crystal & symmetry & case & theory & remark & ⁶⁹Ga isotropic hyperfine coupling [MHz] & b(⁶⁹Ga) (axial hf term, A∥ = a + 2b) [MHz] \\
\hline
zinc-blende GaP & F-43m & vacancy of Ga, charge 0, spin 3/2, about Td symmetry, nucleus: Ga with 4 P at 2.36 Å, 7.16 Å from the atom with the most spin, mean of 4 alike & HSE & the isotropic part lacks core polarization & -0.74 & 0.02 \\
zincblende gallium(III) arsenide & F-43m, No. 216 & C at an interstitial site, charge +1, spin 1/2, about C2v symmetry, nucleus: Ga with 4 As at 2.44 to 2.45 Å, 7.33 Å from the atom with the most spin, mean of 4 alike & HSE & the isotropic part lacks core polarization & 7.70 & 0.70 \\
wurtzite gallium(III) nitride & P63mc, No. 186 & Si dopant on a Ga site next to a Ga monovacancy, charge -1, spin 1/2, about C1 symmetry, nucleus: Ga with 4 N at 1.92 to 1.95 Å, 1.93 Å from the atom with the most spin & DD-PBE0 on HSE06 geometries & the isotropic part lacks core polarization & -91.8 & 3.29 \\
beta-Ga2O3 & C2/m & N on O's site next to a vacancy of Ga, charge +3, spin 1/2, on the Ga site with 4 O at a mean 1.84 Å and the O site with 3 Ga at a mean 1.91 Å, about Cs symmetry, nucleus: Ga with 5 O at 1.89 to 2.03 Å, 3.27 Å from the atom with the most spin, mean of 2 alike & PBEsol on HSE06 geometries & the isotropic part lacks core polarization & 26.8 & 1.54 \\
InGaZnO4 & P2/m & Mn on Ga's site, Ga and Zn ordered in rows, charge +1, spin 3/2, about Cs symmetry, nucleus: Ga with 5 O at 1.86 to 2.17 Å, 3.36 Å from the atom with the most spin, mean of 2 alike & HSE & the isotropic part lacks core polarization & 21.8 & 1.33 \\